Calculated properties

r²SCAN ΔSCF on r²SCAN+rVV10 geometries run on non-crystalline InGaZnO4 carrying 6.9 OH per nm² of surface, surface Ga atom (bonded to 4 O, and to N of the adsorbate; 0.9 Å below the adsorbate-free surface's top heavy atom) beside the adsorbed product of the step O-W(NtBu)2(NMe2)* + H2O → O-W(NtBu)2(OH)* + HNMe2 (earlier: W(NtBu)2(NMe2)2 binds at O-H and loses NMe2 as HNMe2), coverage = 0.86/nm2 (remark: its lab check passed, but had no case like this; one small patch, and a learned potential made the glass; the surface is metastable, as it has a lower form; the product may have lower forms) finished: Ga 2p3/2 CLS relative to the substrate component = 0.06 eV, Ga 2p3/2 XPS shift due to initial-state effects, measured from the substrate's own peak = -0.08 eV, final-state (screening) contribution to the Ga 2p3/2 binding energy shift from the substrate line = 0.14 eV
r²SCAN ΔSCF on r²SCAN+rVV10 geometries run on fluorinated β-Ga2O3(010) surface carrying 2.9 terminal plus 8.7 bridging F per nm², surface Ga atom (bonded to 2 O and 2 F, and to Cl of the adsorbate; 1.2 Å below the adsorbate-free surface's top heavy atom; one of 2 alike) beside reacted SiMe3Cl (split into C3H9Si (on F) and Cl (on Ga)), coverage = 0.73/nm2 (remark: its lab check passed, but had no case like this; the surface is metastable, as it has a lower form; other products may be lower) finished: Ga 2p3/2 CLS relative to the substrate component = 0.89 eV, Ga 2p3/2 XPS shift due to initial-state effects, measured from the substrate's own peak = 0.69 eV, final-state (screening) contribution to the Ga 2p3/2 binding energy shift from the substrate line = 0.20 eV
r²SCAN ΔSCF on r²SCAN+rVV10 geometries run on adsorbate-free Co(0001), Ga atom (bonded to 3 C, and to 3 Co of the surface) of intact adsorbed GaEt3, coverage = 1.19/nm2 (remark: not checked against measurements; at best metastable, as a reacted form is lower) finished: ΔBE Ga 2p3/2 + φ (ref. Ga bonded to 3 C in gaseous GaEt3, φ of the adsorbate-free surface) = -2.11 eV, initial-state part of the Ga 2p3/2 shift (relative to Ga bonded to 3 C in gaseous GaEt3, after adding the adsorbate-free surface's work function) = 0.70 eV, final-state (screening) part of the Ga 2p3/2 shift (relative to Ga bonded to 3 C in gaseous GaEt3, after adding the adsorbate-free surface's work function) = -2.81 eV
r²SCAN ΔSCF on r²SCAN+rVV10 geometries run on bare GaN(10-10) surface, Ga atom (in CH3Ga; bonded to C, and to 2 N and Ga of the surface) of reacted GaMe3 (split into CH3Ga (on Ga and N) and 2 × CH3 (on Ga)), coverage = 1.01/nm2 (remark: not checked against measurements; other products may be lower) finished: Ga 2p3/2 CLS (ref. Ga bound to 3 C in GaMe3 gas) = -0.04 eV, initial state contribution to the Ga 2p3/2 XPS shift relative to Ga bonded to 3 C in GaMe3 vapour = 1.67 eV, gallium 2p3/2 core-level shift, final-state component, relative to Ga bonded to 3 C in gaseous trimethylgallium (TMGa) = -1.71 eV